Crystal  Theory  Remark  Result
Cu₃Au(111) on a LiTaO₃(112̄0) substrate  r²SCAN+rVV10 with HSE06 band edges  -  n-type Schottky barrier 1.35 eV
hexagonal CuAlO₂(101̄0) covered by orthorhombic FeB(001)  r²SCAN+rVV10 with HSE06 band edges  this method failed a lab check: a barrier's change between two metals on one substrate  n-type Schottky barrier 1.15 eV; p-type Schottky barrier 2.35 eV
monolayer BiOI contacted by TiSe₂  r²SCAN+rVV10 with HSE06 band edges  this method failed a lab check: a barrier's change between two contacts, against spectra  n-type Schottky barrier 0.537 eV
film of amorphous Sr₀.₈Ga₀.₂O₁.₁ on 4H-SiC  r²SCAN with hybrid band edges  a learned potential made the glass; this method failed a lab check: barrier for electrons  conduction-band offset (Sr₀.₈Ga₀.₂O₁.₁ minus 4H-SiC) -0.054 eV
film of amorphous Al₀.₇Ga₀.₃O₁.₅ on monolayer WSe₂  r²SCAN with hybrid band edges  a learned potential made the glass; this method failed its lab check  conduction-band offset (Al₀.₇Ga₀.₃O₁.₅ minus WSe₂) 0.235 eV
orthorhombic PbBr₂(001) covered by orthorhombic NiSi(111)  r²SCAN+rVV10 with HSE06 band edges  this method failed a lab check: a barrier's change between two metals on one substrate  n-type Schottky barrier 0.84 eV
monolayer PbI₂ contacted by Nb₂CS₂  r²SCAN+rVV10 with HSE06 band edges  this method failed a lab check: a barrier's change between two contacts, against spectra  n-type Schottky barrier 1.45 eV
monolayer Bi2Se3 on Cu(100)  r²SCAN+rVV10 with HSE06 band edges  the sheet didn't stay whole; this method failed a lab check: a barrier's change between two contacts, against spectra  n-type Schottky barrier -0.793 eV
film of amorphous Sr₀.₈Hf₀.₂O₁.₂ on 4H-SiC  r²SCAN with hybrid band edges  a learned potential made the glass; this method failed a lab check: barrier for electrons  conduction-band offset (Sr₀.₈Hf₀.₂O₁.₂ minus 4H-SiC) -0.136 eV
orthorhombic PbCl₂(100) covered by hexagonal YSi₂(101̄0)  r²SCAN+rVV10 with HSE06 band edges  this method failed a lab check: a barrier's change between two metals on one substrate  n-type Schottky barrier 0.68 eV
Tl on InAlAs2(001)  r²SCAN with HSE06 band edges  this method failed a lab check: a barrier's change between two contacts on one III–V crystal; this method failed a lab check: a barrier's change between two nitrides or other such compounds on Si or Ge  n-type Schottky barrier 0.75 eV; p-type Schottky barrier 0.61 eV
Ta(110) on a LaScO₃(010) substrate  r²SCAN+rVV10 with HSE06 band edges  -  n-type Schottky barrier 2.04 eV
Y₃Si₅/AlGaN₂(0001̄)  r²SCAN with HSE06 band edges  this method failed its lab check  n-type Schottky barrier 1.00 eV
monolayer PbI₂ contacted by Rh(111)  r²SCAN+rVV10 with HSE06 band edges  this method failed a lab check: a barrier's change between two contacts, against spectra  n-type Schottky barrier 0.05 eV
cubic Bi₂Sn₂O₇(110) covered by orthorhombic NiGe(101)  r²SCAN+rVV10 with HSE06 band edges  this method failed a lab check: a barrier's change between two metals on one substrate  n-type Schottky barrier 1.12 eV
Pm-3m CoGa(111) on I4/mcm TlInSe2(100)  r²SCAN+rVV10 with HSE06 band edges  this method failed a lab check: a barrier's change between two metals on one substrate  n-type Schottky barrier 0.29 eV